- InGaAs2, recoiling Ga atom, CuAu-ordered zinc blende structure, bonded to 4 As, 144-atom cell at 0 K, kicked along [0.79 -1 -0.08], 30° from pointing at a bonded neighbour, on a line that passes 0.6 Å from the Ga atom 4.1 Å ahead, one trajectory after a recoil of 13.1 eV: r2SCAN molecular dynamics d_min(Ga–In) reached in the cell 2.39 angstrom, shortest In-In interatomic distance in the supercell during the trajectory 3.12 angstrom